First-principles data

HISS predicts that CaCe₂ZrO₆ [R-3, no. 148] has a largest local spin magnetic moment μ_spin of 0.933 μB.

DFT-HSE06 gives Na3In2GaO6 [P-31m] a calculated minimum vertical band gap of 3.868 eV.

HSE12 predicts that YHgGa₂Al [F222, no. 22] has a calculated VBM–CBM gap of 0.00 eV.

PET-OMat-S (machine-learned potential) gives YScAsTe [R3m] an atomic volume of 25.1 Å³ per atom.

Experiment gives ZrGe (Pnma) a resistivity of 61.8 μΩ cm (298 K). DFT-PBEsol predicts that zirconium monogermanide [P6₃/mmc, no. 194] has a 300 K lattice-scattering resistivity in the basal plane of 18.61 μΩ cm, a phonon-limited resistivity along the c axis at room temperature of 12.84 μΩ cm, a λe-ph of 0.100 and a mean free path le of conduction electrons at room temperature of 28.12 nm.

SG4 gives TaNb2Rh3 [P4/mmm] a calculated VBM–CBM gap of 0.00 eV.

Experiment gives GaN (P63mc) a Young's modulus of 294 GPa. Experiment gives GaN (wurtzite, P63mc) a shear modulus of 121 GPa (single crystal, indentation). DFT-PBEsol predicts that GaN [P42/mnm] has a shear modulus (VRH average) of 88.42 GPa, an E_VRH of 227.1 GPa, a stiffness matrix element C11 of 261.6 GPa, a stiffness matrix element C12 of 120.3 GPa and a stiffness matrix element C13 of 116.0 GPa.

SevenNet-l3i5 (machine-learned potential) gives nickel oxide [R-3m, no. 166] (-2.25% uniaxial strain along [11-20], other dimensions held) a highest Γ-point phonon frequency of the simulation cell of 407.6 cm^-1, an E_strained − E_unstrained of 4.033 meV per atom and a uniaxial stress (tension positive) of -6.223 GPa.

DFT-r2SCAN predicts that TiMoN₂ [P-6, no. 174] (on the lattice of ZrMoN2) has a N(E) within ~0.4 eV of EF of 0.238 states/eV per atom.

PET-OMat-S (machine-learned potential) predicts that SrGa₂Si₂ [P-3m1, no. 164] has an atomic volume of 23.1 Å³ per atom.

DFT-PBEsol predicts that YSc2GaN4 [Cmmm] (-0.8% biaxial strain in the (001) plane) has an E_strained − E_unstrained of 1.993 meV per atom and an average in-plane stress (σxx + σyy)/2 (tensile > 0) of -3.228 GPa.

MACE-MPA-0 (machine-learned potential) gives beta-ZrSi [Cmcm] (+3% biaxial strain in the (010) plane) a lowest zone-center optical phonon frequency (negative if imaginary) of 114.2 cm^-1.

vdW-DF3-opt1 predicts that AlSeCl7 [P1] (at 6 GPa) has a calculated minimum vertical band gap of 2.871 eV.

WC gives iridium monoboride [P6₃/mmc, no. 194] a lowest zone-center optical phonon frequency (negative if imaginary) of 160.5 cm^-1.

PET-OMAD-S (machine-learned potential) gives Rh₂CuAl₃ [P4/mmm, no. 123] (remark: without LO-TO splitting) a top zone-centre optical mode of 358 cm^-1.

DFT-r2SCAN gives PbZn4Te2Se3 [Cm] a lowest zone-center optical phonon frequency (negative if imaginary) of 33.55 cm^-1, a mean electronic dielectric constant ε∞ of 7.700 and an orientationally averaged refractive index in the long-wavelength limit of 2.775.

DFT-PBEsol gives Mg2Hg2S3Se [R3m] an enthalpy of formation of -0.78 eV atom⁻¹.

PET-OMAD-S (machine-learned potential) predicts that Al4As3Bi [P-43m] has an atomic volume of 24.9 Å³ per atom.

DFT-HSE06 predicts that Cs₂AgIrCl₆ [P-3m1, no. 164] has a calculated VBM–CBM gap of 3.38 eV.

r2SCAN+D4 gives CsRb₅Au₂Br₄ [C2/m, no. 12] (-1.5% biaxial strain in the (001) plane) an atomic volume of 41.8 Å³ per atom.

MGGAC predicts that RbIrSe₂ [R3m, no. 160] has a hole effective mass (harmonic mean over directions) of 1.094 m₀.

vdW-DF2 gives TlMgScCl6 [P312] (remark: without LO-TO splitting) a top zone-centre optical mode of 309 cm^-1.

DFT-HSE06 gives Ta₂MoWC₂ [P3m1, no. 156] a N(E) within ~0.2 eV of EF of 0.329 states/eV per atom.

DFT-r2SCAN predicts that AgBSSe [I2₁2₁2₁, no. 24] has a highest Γ-point phonon frequency of the simulation cell of 655.6 cm^-1.